Calculated properties

With r²SCAN on r²SCAN+rVV10 geometries, we obtain for a surface Rh atom (bonded to 9 Rh, and to 2 C of the adsorbate; 0.2 Å above the adsorbate-free surface's top heavy atom; one of 2 alike) beside intact adsorbed pyrrole on clean Rh(111) (coverage 1.01 per nm²) a Bader charge on Rh in the ground state of 0.06 e and a q_Bader(Rh) with the core hole (hole charge included) of -0.06 e.
Calculations on PF3* on O-precovered Ru(0001), 9.8 O nm⁻² (1.02 nm² cell) with RPBE//rev-vdW-DF2 (remark: the same calculation in rev-vdW-DF2 missed its lab check on clean surfaces) yield a ΔE_ads (negative for stable adsorption) of -0.55 eV and a weakening of adsorption relative to the clean surface (positive if weaker) of 0.66 eV.
With r²SCAN ΔSCF on r²SCAN+rVV10 geometries, we obtain for a Hf atom (in C6H18HfN3; bonded to 3 N, and to 2 N of the surface) of the adsorbed product of the step N-H* + Hf(NMe2)4 → N-Hf(NMe2)3* + HNMe2 on amorphous Si3N4 slab terminated by NH2 (4.3 nm⁻²) and NH (4.3 nm⁻²) (coverage 0.86 per nm²) (remark: its lab check passed, but had no case like this; one small patch, and a learned potential made the glass; the surface is metastable, as it has a lower form; its calibration, in a metal, may not carry over; the product may have lower forms; less sure for a transition metal in a compound) an EB(Hf 4f7/2) (adsorbate-free surface E_vac = 0, calibrated to one experimental line) of 19.77 eV.
With ωB97X-D3(BJ), we obtain for the reactant complex (RC) of the oxidative addition NiCl2(g) + Si2H6(g) → Ni(SiH3)2Cl2(g) (triplet) an internuclear distance R(Si-Si) of the bond that undergoes scission of 2.32 Å, a Mayer bond order of the silicon–silicon bond that breaks during the reaction of 0.89, a Ni-Si bond distance (bond that forms during the reaction) of 2.69 Å and a Mayer bond order (MBO) of the Ni–Si bond created during the reaction of 0.25.
With HSE06 on r²SCAN geometries, we obtain for an O atom (bonded to 3 In; 3.35 Å from the defect) at an O vacancy (charge 0; the missing O was bonded to 4 In; nearest metals In at 2.1 Å, In at 2.2 Å, In at 2.6 Å, In at 2.7 Å and Zn at 3.3 Å) in amorphous In-Zn oxide (In:Zn = 5:1) (remark: such values missed their lab check; a learned potential made the glass; the structure isn't a minimum in HSE06) a ¹⁷O quadrupolar coupling constant C_Q of 4.27 MHz.
Calculations on the reaction Ni(CH2CHCH)(Cp)* → Ni(Cp)* + CH2CHCH* on Si-terminated NiSi2(111) with rev-vdW-DF2 (remark: DFT didn't follow the whole path) yield a Ni–C distance in the transition state, breaking bond of 2.30 Å, a magnitude of the imaginary frequency at the transition state in the rigid-slab approximation of 72 cm-1, a q_ads(TS), net Bader charge of -1.71 e and a ZPE difference between transition state and initial state of -0.01 eV.
Calculations on SiClI3(a) → SiClI2(a) + I(a) on the Si-terminated (10-12) face of TaSi2 with RPBE//rev-vdW-DF2 (remark: not checked against measurements; the surface itself rearranges) yield an energy of reaction with all species adsorbed separately of -1.20 eV.
With r²SCAN + T-matrix and Boltzmann transport, we obtain for the Bi_C defect in cubic C [Fd-3m] (charge +1, no free-carrier scattering, 1e20 defects/cm³, 300 K, relaxation-time approximation) (remark: this method missed its lab check on dopants that give free carriers) a phonon frequency f_50 at 50% of the accumulated κph of 14 THz and a MFP at the 50% point of the phonon thermal conductivity accumulation function of 110 nm.
Calculations on the gas-phase ion-pair formation e⁻ + SiH(NMe2)2 → SiH(NMe2)⁺ + NMe2⁻ + e⁻ with ωB97M-V//ωB97X-D3(BJ) (remark: not checked against measurements) yield a thermochemical threshold at 0 K of 9.70 eV.
With DFT-HSE06, we obtain for the O_N defect in c-BN (in its lowest form at each charge) (remark: not checked against measurements) a (-/+) charge transition level above the VBM of 5.45 eV, a dε(+1/-1)/dP, referenced to the VBM of 13 meV/GPa and a linear pressure coefficient of E_CBM − ε(+1/-1) of -10 meV/GPa.
With DFT-HSE06, we obtain for amorphous gallium zinc oxide (1:5 Ga:Zn) with one O replaced by F (at an O site originally bonded to Zn at 1.89 Å, Zn at 1.94 Å, Zn at 1.96 Å, Zn at 2.19 Å, Fermi level at the conduction band minimum, against ½F2 and ½O2) (remark: a learned potential made the glass; not checked against measurements; one site in one model; the ion has left its site, so it's more like an interstitial near a neutral vacancy) a formation energy in charge state -1 of -0.43 eV.
Calculations on a vanadium-on-indium substitution in c-In2O3 (on the In site with 6 O neighbours at a mean 2.19 Å, net spin 0 μB at charge +2 and 1 μB at charge +1) with DFT-HSE06 yield a (+/2+) charge transition level above the VBM of 1.55 eV and a (+/2+) charge transition level below the CBM of 1.06 eV.
Calculations on the reaction CHCHCHCCH* → CHCHCH* + CHC* on Al-terminated RuAl(100) with optB88-vdW//rev-vdW-DF2 (remark: not checked against measurements) yield an energy of reaction with all species adsorbed separately of 0.51 eV.
Calculations on a vacancy of Pb paired with a vacancy of O at the 180° domain wall on (100) in tetragonal PbTiO3 (with a and b clamped to SrTiO3, charge 0, defect at (0, 0, 0) and (-0.5, -0.5, 0) of the non-polar parent's cell, one defect per 65 Å² of wall) with r²SCAN on r²SCAN+rVV10 geometries (remark: not checked against measurements; the defect partly reverses its neighbours) yield a domain-wall binding energy of the defect (positive = bound) of 0.438 eV and an abs(E_domain 1 − E_domain 2) of the defect of 0.001 eV.
With PBEsol on rescaled r²SCAN geometries, we obtain for interstitial C in CoSi [P213] (most stable site, C taken from diamond) (remark: not checked against measurements) a heat of solution without zero-point correction of 4.19 eV.
With HSE06 ΔSCF on r²SCAN+rVV10 geometries, we obtain for a surface Zn atom (bonded to 3 O, and to N of the adsorbate; 1.5 Å below the adsorbate-free surface's top heavy atom) beside intact adsorbed SiH3(NMe2) on bare a-InGaZnO4 surface (coverage 0.86 per nm²) (remark: its lab check passed, but had no case like this; one small patch, and a learned potential made the glass; at best metastable, as a reacted form is lower) a Zn 2p3/2 CLS relative to the substrate component of 0.14 eV.
With DFT-r2SCAN, we obtain for the Se_O defect in monoclinic HfO2 [P2_1/c] (on the O site with 3 Hf neighbours at a mean 2.08 Å, net spin 1 μB at charge +1 and 0 μB at charge 0) (remark: it has rearranged away from the named sites; one charge is never the lowest (negative U); such values missed their lab check) a Franck–Condon relaxation energy in charge state +1 after a vertical transition from charge state 0 of 0.89 eV, a dimensionless Huang–Rhys coupling constant S for the defect relaxing in charge state +1 from its charge 0 geometry of 28, a ħω_eff, charge state q = +1, along the +1/0 configuration coordinate of 25 meV, a Franck–Condon relaxation energy in charge state 0 after a vertical transition from charge state +1 of 1.10 eV, a dimensionless Huang–Rhys coupling constant S for the defect relaxing in charge state 0 from its charge +1 geometry of 33 and a ħω_eff, charge state q = 0, along the +1/0 configuration coordinate of 28 meV.
Calculations on one Ar atom in organosilicate glass (SiCOH) with one methyl group to each Si (modelled as Si22C22O33H66) (at one cell's bottleneck, centred 1.66 Å from the nearest atom of the undisturbed glass, closest contact Ar to H 2.53 Å) with r²SCAN+rVV10 (remark: not checked against measurements; the glass is a bond-switching model; the gas only turns or shifts at the saddle; one of the path's saddles is unconfirmed, so the barrier may be too low) yield an activation energy of permeability (peak of the lowest-barrier path across the glass, gas-phase reference) of 0.25 eV, a migration energy Em (deepest site to the peak of the lowest-barrier path across the glass) of 0.43 eV and a zero-point energy correction to the permeation barrier of 0.01 eV.
Calculations on the reaction C10H23OSi* + H* → C10H24OSi at a full inhibitor layer of (dimethylamino)dimethyl(octyl)silane (bound by SiMe2(nOct)(NMe2) + H* → SiC10H23* + C2H7N; 2.7 per nm²) on amorphous Al2O3 film surface with an areal OH density of 7.2/nm² (1.11 nm² cell) with rev-vdW-DF2//r²SCAN+rVV10 (remark: r2SCAN+rVV10 missed its lab check on layers' densities and losses; crowded by its periodic images; one patch of a glass that a learned potential made; the slab has a lower form) yield a kinetic barrier of 0.32 eV.
With HISS + transition-state theory with r²SCAN prefactors, we obtain for interstitial H in amorphous In-Ga-Zn-O with an In:Ga:Zn atomic ratio of 1:2:1 (171-atom sample no. 2) (remark: a learned potential made the glass; the activation energy is too high, to judge by measurements; the highest saddle's energy is only estimated) a common logarithm of the defect's diffusion coefficient in cm² s⁻¹, charge state +1, 100 °C of -19.5, a common logarithm of the defect's diffusion coefficient in cm² s⁻¹, charge state +1, 200 °C of -15.6, a common logarithm of the defect's diffusion coefficient in cm² s⁻¹, charge state +1, 300 °C of -13.2 and a common logarithm of the defect's diffusion coefficient in cm² s⁻¹, charge state +1, 400 °C of -11.5.
With r²SCAN+rVV10, we obtain for wurtzite GaN with Zn on 8.33% of the cation sites and Zr on 8.33% of the cation sites ((0001) film at -2% biaxial strain, one quasi-random Ga40Zn4Zr4N48 cell, single domain) (remark: this method missed its lab check) a piezoelectric strain coefficient d33,f of a clamped thin film, normal to the film plane of 2.28 pm/V.
With r²SCAN ΔSCF, we obtain for a Si atom (bonded to 2 O at 1.64 to 1.65 Å and 4 Mo at 2.55 to 2.98 Å; 2.0 Å into the amorphous SiO2 from the electrode's outer plane) in a stack of amorphous SiO2 between Mo(110) electrodes with 1.8 more O per nm² (remark: atoms' shifts narrowly missed their lab check; one small model of the interface; the stack has a lower, rebuilt form; the shift's zero is unsure by a few tenths of an eV; the frozen core made Si's shifts 12% too large in test molecules) a Si 2p core-level shift with respect to the mean binding energy in a-SiO2 3–5.5 Å from the metal of -3.08 eV.
Calculations on a near-interface Si dangling bond with three Si back-bonds at Al2O3/Si(001) (0.9 Å into the Si from interface 1, the upper (001) face of Si against Al2O3) with DFT-r2SCAN (remark: one site in one model; shallow levels aren't counted) yield a thermodynamically stable charge state with the Fermi level at the Si valence band maximum of 0.00 e and a stable defect charge at the n-type limit of the Si gap (EF = E_CBM) of -1 e.
Calculations on the solution-phase reaction CH3C(O)OOH + GeH(GeH3)2(SiH3) → CH3COOH + Ge(OH)(GeH3)2(SiH3) (solvent: water) (undissociated molecules at 1 mol/L in pure water, no explicit solvent) with ωB97M-V/SMD//B3LYP-D4 (remark: checked against only a few measurements) yield a ΔG_rxn at 25 °C of -349.3 kJ/mol and an electronic reaction energy ΔE of -356.1 kJ/mol.
Calculations on cubic CdTe (cadmium telluride) [F-43m] (in tension along [110], other stresses relaxed) with DFT-r2SCAN yield a tensile stress (true) at 1% extension of 0.39 GPa, a tensile stress (true) at 2.5% extension of 0.96 GPa, a tensile stress (true) at 5% extension of 1.84 GPa, a tensile stress (true) at 7.5% extension of 2.61 GPa, a tensile stress (true) at 10% extension of 3.28 GPa and a tensile stress (true) at 12.5% extension of 3.85 GPa.
Calculations on gaseous FeI(CO)4⁺ (singlet, cation of: tetracarbonyliodoiron) with ωB97X-D3(BJ) yield a R_Fe–I of 2.444 Å, a center-to-ligand d_min(Fe–C) of 1.831 Å, a longest Fe(center)–C(ligand) distance of 1.895 Å, a minimum bond angle θ(C–Fe–C) of 93 degrees, a largest carbon–iron–carbon bond angle of 170 degrees and a smallest angle between Fe–C and Fe–I bonds at the same Fe atom of 85 degrees.
Calculations on the V_O-V_O associate in hexagonal La2O3 (charge -3, spin 3/2, on the O site with 4 La at a mean 2.39 Å and the O site with 4 La at a mean 2.39 Å, about C2h symmetry, nucleus: La with 6 O at 2.37 to 2.84 Å, 3.72 Å from the atom with the most spin, mean of 4 alike) with DFT-HSE06 (remark: the ground state is unsure) yield a site spin magnetisation (Voronoi-cell integration) of 0.159 electrons, a s-orbital spin population in the atom's PAW sphere of 0.002 electrons, a p-projected spin magnetization within the atom's PAW sphere of 0.007 electrons, a d contribution to the site's PAW-sphere spin magnetisation of 0.046 electrons and a f-electron spin density integrated over the atomic PAW sphere of 0.011 electrons.
With PBE0-D3(BJ)/SMD//B3LYP-D4 with 12 explicit outer waters, we obtain for the aqueous complexation reaction [MoO3(C2O4)(H2O)]²⁻ + C2H2O4 = [MoO2(C2O4)2]²⁻ + 2 H2O (ligand, in any protonation state: oxalate) (remark: not checked against measurements, and ωB97M-V/SMD's mean absolute error on binding constants is 1.8 log units) a log10 equilibrium constant (25 °C) of 2.7.
With r²SCAN-D4//ωB97X-D3(BJ), we obtain for the gas-phase dissociative ionization e⁻ + GaMe2F → GaMe2 + F⁺ + 2 e⁻ (remark: not checked against measurements) a thermochemical threshold at 0 K of 23.30 eV.
With r²SCAN+rVV10//PBE0-D3(BJ), we obtain for the gas-phase reaction MoCp(CO)2(NO) → Mo(CO)2(NO) + Cp (remark: not checked against measurements) a molar reaction enthalpy at 298 K of 479.2 kJ/mol.
With DD-r²SCAN, we obtain for Pd on Si's site in zinc-blende SiGe [F-43m] (an ordered alloy, net spin 0 μB at charge 0 and 1 μB at charge -1) (remark: the same atoms are lower as another defect; the spin is unsure; the carrier changes its orbital on the way; such barriers missed their lab check, and real ones can be far lower) an Eb (Marcus), electron capture, q = 0 of 0.12 eV.
With PBE0-D3(BJ)/SMD//B3LYP-D4, we obtain for the aqueous cleavage of the Ga-O bond of Ga(OH)2(H2O)-OZn(OH)(H2O)2 (a cluster model of an oxide of In, Ga, Zn or Sn, such as IGZO or ITO) by H2O2 (keeping its O-O bond) (3 further explicit waters, etchant at 1 mol/L, a path on which the metal first binds the new group) (remark: this method missed its lab check; includes the metal's uptake of water; the metal may hold too few waters; forms with a further bridge, which can be much lower, were left out) a reactant-complex free energy at 25 °C, referenced to the free reactants of -10.7 kJ/mol, a G_rel of the Ga–O bond-forming, H-transfer transition state TS1 (25 °C, zero at separated reactants) of 28.7 kJ/mol, a relative free energy of the pre-cleavage intermediate carrying a new non-aqua ligand on the metal (25 °C, sum of isolated reactants set to zero) of -0.6 kJ/mol, a Gibbs energy at 25 °C of the second transition state, where the gallium–oxygen bond breaks, referenced to infinitely separated reactants of 44.3 kJ/mol and a G(product complex) − G(separated reactants) at 25 °C of 0.4 kJ/mol.